DFT results

When InGaMgO4 (space group R3m) (+1.6% (0001) biaxial strain) is calculated with optB88-vdW, the cell volume per atom is 12.4 A^3/atom.

We ran r²SCAN+D3(BJ) on ZrSn4S4Se6 (space group P3m1) and found that its cell volume per atom is 24.8 A^3/atom.